Computed values

When Sr on La's site next to a vacancy of O in hexagonal La2O3 [P-3m1] (charge 0, spin 1/2, on the O site with 6 La at a mean 2.73 Å, about Cs symmetry, nucleus: La with 6 O at 2.30 to 2.72 Å, with the most spin) is calculated with PBEsol on HSE06 geometries (remark: the isotropic part lacks core polarization), the A_iso(¹³⁹La) is 156 MHz and the b(¹³⁹La) (A∥ = a_iso + 2b) is 22.1 MHz.